Relaxed structures from a DFT study of Tc on Mg's site in MgO (Fm-3m)

They can include metastable forms and reference structures, such as a clean host or a free molecule. Learned potentials proposed many of the starting structures, and made any amorphous part.

A periodic cell (Mg79O80Tc, charge +2, net moment 3 μB), relaxed in HSE06:
160
Lattice="4.2038 8.4076 -8.4076 8.4076 8.4076 4.2038 8.4076 -8.4076 4.2038" pbc="T T T"
Mg 4.204 6.259 -6.26
O 6.292 6.318 -6.32
Mg 6.352 8.408 -6.261
O 8.414 2.09 -4.205
Mg 10.464 2.149 -4.205
O 2.102 4.204 -4.205
Mg 4.204 4.196 -4.196
O 6.302 4.205 -4.207
Mg 8.399 4.212 -4.205
O 10.522 4.199 -4.206
O 4.204 6.318 -4.21
Mg 6.309 6.301 -4.197
O 8.405 6.307 -4.211
Mg 10.508 6.314 -4.206
O 6.292 8.408 -4.213
Mg 8.416 8.408 -4.201
O 10.507 8.408 -4.209
O 8.405 10.508 -4.211
Mg 10.508 10.501 -4.206
O 10.522 12.617 -4.206
O 12.612 0 -2.184
Mg 6.306 0 -2.103
O 8.416 0 -2.117
Mg 10.464 0 -2.057
O 2.089 2.089 -2.089
Mg 4.212 2.107 -2.106
O 6.306 2.101 -2.103
Mg 8.4 2.107 -2.1
O 10.524 2.089 -2.117
Mg 12.612 2.149 -2.057
O 14.7 2.089 -2.117
O 4.202 4.202 -2.099
Mg 6.306 4.204 -2.103
O 8.411 4.203 -2.107
Mg 10.505 4.213 -2.1
O 12.611 4.199 -2.115
Mg 14.717 4.213 -2.098
O 6.306 6.307 -2.103
Mg 8.408 6.303 -2.111
O 10.508 6.306 -2.104
Mg 12.61 6.314 -2.101
O 14.712 6.306 -2.101
Mg 6.306 8.408 -2.103
O 8.405 8.408 -2.113
Mg 10.513 8.408 -2.112
O 12.607 8.408 -2.1
Mg 14.705 8.408 -2.106
O 16.822 8.408 -2.088
Mg 8.408 10.512 -2.111
O 10.508 10.509 -2.104
Mg 12.61 10.501 -2.101
O 14.712 10.509 -2.101
Mg 10.505 12.602 -2.1
O 12.61 12.617 -2.115
Mg 14.717 12.602 -2.098
Mg 8.409 8.408 -0.057
Mg 6.314 -2.105 -0.001
O 8.414 -2.101 -0.004
Mg 10.506 -2.106 0.008
Tc 0 0 -0.001
O 2.021 0 -0.001
Mg 4.26 0 0
O 6.316 0 -0.004
Mg 8.404 0 0.007
O 10.525 0 -0.008
Mg 2.149 2.149 -0.001
O 4.199 2.09 -0.001
Mg 6.314 2.105 -0.001
O 8.414 2.101 -0.004
Mg 10.506 2.106 0.008
O 12.612 2.09 -0.006
Mg 14.717 2.107 0.007
Mg 4.213 4.212 0
O 6.31 4.205 0.002
Mg 8.409 4.196 -0.01
O 10.51 4.204 -0.001
Mg 12.611 4.212 0.008
O 14.71 4.203 -0.004
Mg 16.807 4.196 -0.002
Mg 6.303 6.301 -0.009
O 8.408 6.318 0.004
Mg 10.514 6.302 -0.01
O 12.606 6.307 0.002
Mg 14.706 6.303 -0.001
O 16.821 6.318 -0.001
Mg 18.871 6.259 -0.001
O 10.495 8.408 0.006
Mg 12.616 8.408 -0.009
O 14.704 8.408 0.002
Mg 16.76 8.408 -0.002
O 18.998 8.408 -0.001
Mg 10.514 10.513 -0.01
O 12.606 10.508 0.002
Mg 14.706 10.512 -0.001
Mg 12.611 0 0.055
O 4.204 -4.204 2.101
Mg 6.303 -4.194 2.096
O 8.409 -4.209 2.113
Mg 10.515 -4.194 2.098
Mg 4.213 -2.106 2.105
O 6.308 -2.101 2.099
Mg 8.41 -2.093 2.099
O 10.512 -2.101 2.102
Mg 12.612 -2.105 2.109
O 4.198 0 2.086
Mg 6.315 0 2.104
O 8.413 0 2.098
Mg 10.507 0 2.11
O 12.615 0 2.111
Mg 4.213 2.106 2.105
O 6.308 2.102 2.099
Mg 8.41 2.093 2.099
O 10.512 2.102 2.102
Mg 12.612 2.105 2.109
O 14.714 2.101 2.101
O 4.204 4.204 2.101
Mg 6.303 4.194 2.096
O 8.409 4.209 2.113
Mg 10.515 4.194 2.098
O 12.609 4.205 2.105
Mg 14.714 4.204 2.101
O 16.818 4.205 2.097
O 6.32 6.318 2.115
Mg 8.408 6.259 2.055
O 10.496 6.318 2.115
Mg 12.62 6.301 2.098
O 14.714 6.307 2.101
Mg 16.808 6.301 2.104
O 18.931 6.318 2.087
Mg 10.556 8.408 2.055
O 12.604 8.408 2.116
O 8.408 8.408 2.182
O 8.408 -6.386 4.203
O 10.498 -4.209 4.204
Mg 8.408 -4.146 4.203
O 8.408 -2.094 4.203
Mg 10.512 -2.093 4.204
O 12.615 -2.101 4.209
Mg 8.408 0 4.203
O 10.513 0 4.207
Mg 12.604 0 4.199
O 14.728 0 4.211
O 8.408 2.094 4.203
Mg 10.512 2.093 4.204
O 12.615 2.101 4.209
Mg 14.711 2.107 4.195
O 16.816 2.09 4.208
Mg 8.408 4.146 4.203
O 10.498 4.209 4.204
Mg 12.62 4.196 4.204
O 14.718 4.203 4.206
Mg 16.816 4.212 4.194
Mg 10.556 6.259 4.203
O 12.606 6.318 4.203
O 8.408 6.386 4.203
Mg 12.603 -2.106 6.301
Mg 14.668 0 6.259
Mg 12.603 2.106 6.301
O 14.728 2.089 6.319
Mg 16.816 2.149 6.259

A periodic cell (Mg79O80Tc, charge +1, net moment 2 μB), relaxed in HSE06:
160
Lattice="4.2038 8.4076 -8.4076 8.4076 8.4076 4.2038 8.4076 -8.4076 4.2038" pbc="T T T"
Mg 4.204 6.3 -6.302
O 6.303 6.308 -6.308
Mg 6.308 8.405 -6.304
O 8.406 2.102 -4.209
Mg 10.471 2.102 -4.184
Mg 4.21 4.208 -4.205
O 6.306 4.205 -4.205
Mg 8.402 4.208 -4.205
O 10.518 4.197 -4.211
Mg 12.611 4.243 -4.184
O 4.203 6.307 -4.205
Mg 6.306 6.307 -4.205
O 8.409 6.307 -4.205
Mg 10.506 6.312 -4.205
O 6.306 8.41 -4.205
Mg 8.407 8.406 -4.209
O 10.507 8.41 -4.204
O 8.405 10.509 -4.209
Mg 10.512 10.509 -4.209
O 12.609 10.509 -4.202
O 10.507 12.609 -4.204
Mg 12.611 16.775 -4.184
O 8.411 0.001 -2.106
Mg 10.507 -0.002 -2.1
O 12.611 0.009 -2.11
O 2.116 2.102 -2.103
Mg 4.234 2.102 -2.102
O 6.31 2.102 -2.104
Mg 8.403 2.102 -2.099
O 10.52 2.102 -2.111
Mg 12.611 2.102 -2.071
O 14.703 2.102 -2.111
O 4.205 4.202 -2.103
Mg 6.309 4.206 -2.103
O 8.411 4.202 -2.106
Mg 10.507 4.206 -2.1
O 12.611 4.195 -2.111
Mg 14.715 4.206 -2.1
O 6.309 6.308 -2.101
Mg 8.408 6.3 -2.107
O 10.51 6.306 -2.103
Mg 12.611 6.311 -2.098
O 14.711 6.303 -2.105
Mg 6.304 8.405 -2.105
O 8.408 8.417 -2.095
Mg 10.512 8.405 -2.106
O 12.608 8.409 -2.1
Mg 14.71 8.405 -2.103
Mg 8.408 10.509 -2.134
O 10.499 10.509 -2.094
Mg 12.616 10.509 -2.107
O 14.709 10.509 -2.102
Mg 16.785 10.509 -2.103
Mg 10.512 12.613 -2.106
O 12.608 12.61 -2.1
Mg 14.71 12.614 -2.103
Mg 6.303 -2.096 -0.002
O 8.409 -2.099 0.002
Mg 10.513 -2.095 -0.001
O 2.094 0.007 -0.008
Mg 4.21 -0.003 -0.001
O 6.307 0.001 -0.002
Mg 8.408 0.005 -0.003
O 10.512 0.002 -0.002
Mg 12.612 -0.001 0.003
Mg 2.141 2.102 0.02
O 4.206 2.102 -0.005
Mg 6.31 2.102 0.001
O 8.411 2.102 -0.004
Mg 10.507 2.102 0.003
O 12.614 2.102 0.003
Mg 14.713 2.102 -0.001
Mg 4.21 4.207 -0.001
O 6.307 4.203 -0.002
Mg 8.408 4.198 -0.003
O 10.512 4.202 -0.002
Mg 12.612 4.205 0.003
O 14.713 4.201 -0.001
Mg 16.815 4.205 -0.005
Mg 6.303 6.299 -0.002
O 8.409 6.302 0.002
Mg 10.513 6.299 -0.001
O 12.611 6.304 -0.001
Mg 14.713 6.305 -0.001
O 16.816 6.304 -0.001
Mg 18.913 6.299 -0.001
Mg 8.408 8.368 -0.022
O 10.502 8.415 0.006
Mg 12.617 8.403 -0.001
O 14.713 8.406 -0.001
Mg 16.81 8.403 -0.001
O 18.925 8.415 -0.008
Mg 10.549 10.509 -0.022
O 12.613 10.509 0.003
Mg 14.713 10.509 -0.001
Mg 6.288 -4.186 2.101
O 8.408 -4.189 2.101
Mg 10.527 -4.186 2.101
Mg 4.2 -2.098 2.101
O 6.308 -2.1 2.101
Mg 8.408 -2.071 2.101
O 10.508 -2.1 2.101
Mg 12.615 -2.098 2.101
O 4.201 0.002 2.098
Mg 6.304 0.004 2.1
O 8.408 0.005 2.101
Mg 10.511 0.004 2.102
O 12.614 0.002 2.104
Mg 4.21 2.102 2.103
O 6.305 2.102 2.1
Mg 8.408 2.102 2.101
O 10.51 2.102 2.102
Mg 12.606 2.102 2.099
O 14.724 2.102 2.109
O 4.201 4.202 2.098
Mg 6.304 4.199 2.1
O 8.408 4.199 2.101
Mg 10.511 4.199 2.102
O 12.614 4.202 2.104
Mg 14.711 4.206 2.098
O 16.815 4.195 2.108
O 6.308 6.304 2.101
Mg 8.408 6.274 2.101
O 10.508 6.304 2.101
Mg 12.615 6.302 2.101
O 14.716 6.303 2.103
Mg 16.815 6.311 2.096
O 18.917 6.306 2.101
O 8.408 8.393 2.101
Mg 10.527 8.389 2.101
O 12.612 8.409 2.101
Mg 14.717 8.405 2.101
O 8.408 -6.306 4.148
O 10.501 -4.211 4.196
O 8.407 -2.099 4.2
Mg 10.512 -2.096 4.204
O 12.612 -2.102 4.203
Mg 8.407 0.005 4.204
O 10.508 0.001 4.204
Mg 12.606 -0.003 4.203
O 14.722 0.007 4.21
Mg 10.505 2.102 4.201
O 12.61 2.102 4.207
Mg 14.675 2.102 4.182
Mg 8.407 4.198 4.204
O 10.508 4.203 4.204
Mg 12.606 4.207 4.203
O 14.722 4.196 4.21
Mg 16.816 4.244 4.182
O 18.909 4.197 4.21
O 8.407 6.302 4.2
Mg 10.512 6.299 4.204
O 12.612 6.306 4.203
O 16.815 2.102 4.257
Mg 12.608 -2.106 6.304
O 12.611 0.001 6.305
Mg 14.696 -0.018 6.305
O 14.699 2.102 6.305
Tc 16.815 2.102 6.305
O 12.611 4.202 6.305

A periodic cell (Mg79O80Tc, net moment 1 μB), relaxed in HSE06:
160
Lattice="4.2038 8.4076 -8.4076 8.4076 8.4076 4.2038 8.4076 -8.4076 4.2038" pbc="T T T"
Mg 4.203 8.395 -8.396
O 8.397 4.211 -6.308
Mg 4.203 6.304 -6.304
O 6.303 6.309 -6.308
Mg 6.306 8.409 -6.307
O 8.398 2.102 -4.199
Mg 10.506 2.102 -4.216
O 12.611 2.102 -4.157
Mg 4.206 4.202 -4.202
O 6.306 4.206 -4.205
Mg 8.406 4.202 -4.208
O 10.513 4.201 -4.208
Mg 12.611 4.216 -4.192
O 4.203 6.305 -4.204
Mg 6.306 6.306 -4.205
O 8.408 6.305 -4.205
Mg 10.508 6.306 -4.207
O 6.306 8.408 -4.205
Mg 8.408 8.406 -4.207
O 10.51 8.408 -4.205
O 8.409 10.509 -4.207
Mg 10.512 10.509 -4.206
O 10.51 12.611 -4.205
O 8.409 -0.001 -2.104
Mg 10.508 0.002 -2.102
O 12.611 -0.001 -2.1
O 2.206 2.102 -2.102
Mg 4.232 2.102 -2.102
O 6.311 2.102 -2.101
Mg 8.408 2.102 -2.104
O 10.508 2.102 -2.101
Mg 12.611 2.102 -2.086
O 14.714 2.102 -2.101
O 4.215 4.211 -2.102
Mg 6.309 4.208 -2.103
O 8.409 4.205 -2.104
Mg 10.508 4.202 -2.103
O 12.611 4.204 -2.1
Mg 14.714 4.202 -2.103
O 6.309 6.309 -2.102
Mg 8.409 6.304 -2.106
O 10.51 6.306 -2.103
Mg 12.611 6.307 -2.1
O 14.711 6.302 -2.104
O 8.409 8.407 -2.106
Mg 10.511 8.409 -2.103
O 12.61 8.406 -2.102
Mg 14.71 8.403 -2.103
O 16.804 8.4 -2.104
Mg 8.409 10.509 -2.12
O 10.512 10.509 -2.105
Mg 12.611 10.509 -2.101
O 14.708 10.509 -2.105
Mg 16.787 10.509 -2.104
Mg 10.511 12.609 -2.103
O 12.61 12.612 -2.102
Mg 14.71 12.615 -2.103
Mg 6.305 -2.102 0.001
O 8.409 -2.1 -0.002
Mg 10.511 -2.102 0.001
O 2.098 0.003 -0.004
Mg 4.206 0.001 -0.002
O 6.309 -0.001 0
Mg 8.408 0.001 -0.003
O 10.51 0 0
Mg 12.611 -0.002 0.001
Mg 2.106 2.102 -0.012
O 4.215 2.102 0.007
Mg 6.309 2.102 0.002
O 8.408 2.102 -0.001
Mg 10.508 2.102 0
O 12.611 2.102 0.001
Mg 14.713 2.102 -0.001
Mg 4.206 4.202 -0.002
O 6.309 4.205 0
Mg 8.408 4.202 -0.003
O 10.51 4.203 0
Mg 12.611 4.206 0.001
O 14.713 4.203 -0.001
Mg 16.815 4.206 -0.004
Mg 6.305 6.306 0.001
O 8.409 6.303 -0.002
Mg 10.511 6.305 0.001
O 12.611 6.306 -0.001
Mg 14.713 6.305 -0.001
O 16.816 6.306 -0.001
Mg 18.916 6.305 -0.003
Mg 8.408 8.395 -0.014
O 10.506 8.41 0.002
Mg 12.614 8.409 0.002
O 14.713 8.405 -0.001
Mg 16.813 8.409 -0.004
O 18.921 8.41 -0.004
Mg 10.514 10.509 0.01
O 12.622 10.509 -0.007
Mg 14.713 10.509 -0.001
Mg 6.302 -4.215 2.101
O 8.408 -4.156 2.101
Mg 10.514 -4.215 2.101
Mg 4.203 -2.102 2.1
O 6.304 -2.1 2.101
Mg 8.408 -2.085 2.101
O 10.511 -2.1 2.101
Mg 12.613 -2.102 2.102
O 4.203 0 2.1
Mg 6.304 0.001 2.1
O 8.408 0.002 2.101
Mg 10.511 0.001 2.101
O 12.613 0 2.102
Mg 14.713 0.002 2.101
Mg 4.204 2.102 2.1
O 6.308 2.102 2.103
Mg 8.408 2.102 2.101
O 10.508 2.102 2.099
Mg 12.611 2.102 2.102
O 14.712 2.102 2.099
O 4.203 4.204 2.1
Mg 6.304 4.203 2.1
O 8.408 4.202 2.101
Mg 10.511 4.203 2.101
O 12.613 4.204 2.102
Mg 14.713 4.202 2.101
O 16.816 4.204 2.098
O 6.304 6.304 2.101
Mg 8.408 6.288 2.101
O 10.511 6.303 2.101
Mg 12.613 6.306 2.102
O 14.716 6.302 2.102
Mg 16.816 6.307 2.098
O 18.917 6.306 2.101
O 8.408 8.36 2.101
Mg 10.513 8.418 2.101
O 12.623 8.4 2.102
Mg 14.717 8.403 2.101
O 10.506 -4.207 4.2
O 8.407 -2.1 4.204
Mg 10.51 -2.102 4.201
O 12.612 -2.102 4.203
Mg 8.407 0.001 4.204
O 10.507 -0.001 4.202
Mg 12.609 0.001 4.204
O 14.717 0.003 4.206
O 8.408 2.102 4.203
Mg 10.506 2.102 4.2
O 12.601 2.102 4.195
Mg 14.71 2.102 4.214
O 16.816 2.102 4.155
Mg 8.407 4.202 4.204
O 10.507 4.205 4.202
Mg 12.609 4.203 4.204
O 14.717 4.201 4.206
Mg 16.816 4.216 4.19
O 18.914 4.201 4.206
O 8.407 6.303 4.204
Mg 10.51 6.306 4.201
O 12.612 6.306 4.203
Mg 12.61 -2.102 6.304
Mg 14.709 0.011 6.305
O 14.609 2.102 6.304
Tc 16.815 2.102 6.305

A periodic cell (Mg79O80Tc, net moment 1 μB), relaxed in HSE06:
160
Lattice="4.2038 8.4076 -8.4076 8.4076 8.4076 4.2038 8.4076 -8.4076 4.2038" pbc="T T T"
Mg 4.204 6.305 -6.308
O 6.303 6.308 -6.31
Mg 6.312 8.403 -6.301
O 8.403 2.105 -4.205
Mg 10.513 2.1 -4.205
O 2.102 4.204 -4.205
Mg 4.203 4.203 -4.204
O 6.305 4.205 -4.206
Mg 8.408 4.204 -4.206
O 10.507 4.209 -4.205
O 4.204 6.303 -4.201
Mg 6.304 6.305 -4.204
O 8.406 6.306 -4.206
Mg 10.508 6.308 -4.205
O 6.309 8.407 -4.2
Mg 8.409 8.408 -4.204
O 10.51 8.408 -4.204
O 8.406 10.509 -4.206
Mg 10.507 10.508 -4.205
O 10.506 12.605 -4.205
Mg 6.306 0 -2.103
O 8.404 0 -2.101
Mg 10.509 0 -2.104
O 2.099 2.099 -2.101
Mg 4.205 2.101 -2.102
O 6.306 2.103 -2.103
Mg 8.408 2.101 -2.105
O 10.512 2.099 -2.106
Mg 12.607 2.109 -2.098
O 14.71 2.099 -2.106
O 4.204 4.203 -2.102
Mg 6.306 4.204 -2.103
O 8.409 4.202 -2.104
Mg 10.51 4.205 -2.105
O 12.611 4.21 -2.099
Mg 14.713 4.205 -2.104
O 6.306 6.305 -2.103
Mg 8.408 6.303 -2.105
O 10.51 6.307 -2.104
Mg 12.612 6.308 -2.1
O 14.713 6.307 -2.103
Mg 6.306 8.408 -2.103
O 8.409 8.408 -2.105
Mg 10.512 8.408 -2.104
O 12.612 8.408 -2.103
Mg 14.712 8.408 -2.105
Mg 8.408 10.512 -2.105
O 10.51 10.509 -2.104
Mg 12.611 10.508 -2.1
O 14.713 10.509 -2.103
Mg 10.511 12.61 -2.103
O 12.611 12.606 -2.1
Mg 14.713 12.61 -2.104
O 12.615 0.004 -2.039
Mg 6.308 -2.104 -0.001
O 8.409 -2.101 -0.003
Mg 10.511 -2.101 -0.001
Tc 0 0 -0.001
O 2.17 0.004 0.003
Mg 4.225 0 0
O 6.309 0 0
Mg 8.408 0 -0.002
O 10.507 0 0.003
Mg 12.611 0 0.018
Mg 2.107 2.107 -0.005
O 4.21 2.106 -0.001
Mg 6.309 2.105 -0.001
O 8.409 2.101 -0.003
Mg 10.51 2.101 0
O 12.611 2.106 0.004
Mg 14.712 2.101 -0.001
Mg 4.206 4.205 0
O 6.308 4.205 -0.001
Mg 8.409 4.202 -0.003
O 10.51 4.204 -0.001
Mg 12.611 4.206 0.001
O 14.712 4.202 -0.001
Mg 16.814 4.202 -0.002
Mg 6.308 6.306 -0.001
O 8.409 6.302 -0.006
Mg 10.51 6.307 -0.002
O 12.611 6.306 0.001
Mg 14.711 6.303 -0.001
O 16.81 6.302 -0.001
Mg 18.913 6.3 0.003
Mg 8.409 8.408 -0.02
O 10.513 8.408 -0.005
Mg 12.612 8.408 0
O 14.711 8.408 -0.002
Mg 16.795 8.407 -0.002
O 18.849 8.404 -0.005
Mg 10.509 10.509 -0.001
O 12.611 10.509 0.001
Mg 14.712 10.512 -0.001
O 8.405 8.404 2.037
O 4.204 -4.204 2.101
Mg 6.307 -4.203 2.102
O 8.408 -4.198 2.098
Mg 10.509 -4.202 2.101
Mg 4.206 -2.102 2.099
O 6.307 -2.101 2.101
Mg 8.409 -2.1 2.098
O 10.51 -2.101 2.102
Mg 12.612 -2.104 2.103
O 4.21 0 2.105
Mg 6.308 0 2.103
O 8.408 0 2.101
Mg 10.508 0 2.102
O 12.611 0 2.103
Mg 4.205 2.102 2.1
O 6.307 2.101 2.101
Mg 8.408 2.1 2.098
O 10.51 2.101 2.102
Mg 12.612 2.105 2.103
O 14.714 2.103 2.101
O 4.204 4.204 2.101
Mg 6.307 4.203 2.102
O 8.409 4.197 2.097
Mg 10.51 4.202 2.103
O 12.611 4.205 2.102
Mg 14.714 4.204 2.101
O 16.816 4.205 2.1
O 6.31 6.309 2.104
Mg 8.413 6.299 2.096
O 10.508 6.309 2.104
Mg 12.612 6.307 2.103
O 14.714 6.305 2.101
Mg 16.815 6.306 2.1
O 18.921 6.309 2.098
Mg 10.511 8.407 2.102
O 12.616 8.408 2.099
O 8.412 -6.236 4.206
Mg 8.408 -4.183 4.203
O 10.514 -4.197 4.203
O 8.408 -2.098 4.203
Mg 10.513 -2.1 4.203
O 12.614 -2.101 4.204
Mg 8.408 0 4.203
O 10.51 0 4.202
Mg 12.611 0 4.202
O 14.711 0 4.198
O 8.408 2.098 4.203
Mg 10.512 2.1 4.203
O 12.614 2.102 4.204
Mg 14.716 2.102 4.202
O 16.816 2.105 4.199
Mg 8.408 4.183 4.203
O 10.513 4.199 4.203
Mg 12.612 4.204 4.204
O 14.715 4.203 4.203
Mg 16.817 4.204 4.202
O 8.404 6.236 4.199
Mg 10.507 6.308 4.203
O 12.617 6.303 4.203
Mg 12.611 -2.101 6.306
O 12.606 0 6.3
Mg 14.708 0.005 6.299
Mg 12.611 2.102 6.306
O 14.717 2.1 6.308
Mg 16.816 2.103 6.306
